Simulation summary

rev-vdW-DF2 run on MoO₂Cl₂ adsorbed on the Mo(110) surface precovered with 3.6 × 10^14 C₂H₅/cm², lateral cell area: 1.12 nm² (remark: this method missed its lab check on clean surfaces; the layer rearranges into a higher form than its reference, and a lower one may exist; it may split as it lands) finished: ΔE_ads relative to the clean surface (positive = weaker adsorption) = 0.38 eV
optB88-vdW//rev-vdW-DF2 run on Ru(CH2CHCHCH2)(PhEt) adsorbed on Ru(0001) precovered with 10.1 H per nm², 1.59 nm² cell, PhEt: ethylbenzene (remark: the same calculation in rev-vdW-DF2 missed its lab check on clean surfaces; an adsorbate's ring lies on the surface, and has nearly left its metal; a bond is so stretched that an adsorbate may be little more than its pieces; the search may have missed a lower arrangement of the layer) finished: ΔE_ads relative to the clean surface (positive = weaker adsorption) = 0.66 eV
r2SCAN+rVV10//rev-vdW-DF2 run on CH2OH adsorbed on Rh(111) precovered with 2.5 Me-amd per nm², 1.57 nm² cell, Me-amd: N,N'-dimethylacetamidinate (remark: the same calculation in rev-vdW-DF2 missed its lab check on clean surfaces; the slab's lower magnetic state isn't used; the clean surface's cell may differ in width) finished: ΔE_ads relative to the clean surface (positive = weaker adsorption) = 0.00 eV
RPBE//rev-vdW-DF2 run on Ir(acac)3 adsorbed on Ir(111) precovered with 15.5 Zn per nm², 1.61 nm² cell, acac: acetylacetonate (remark: the same calculation in rev-vdW-DF2 missed its lab check on clean surfaces; the clean surface was searched harder than the layer; it binds differently on the clean surface) finished: ΔE_ads relative to the clean surface (positive = weaker adsorption) = -1.28 eV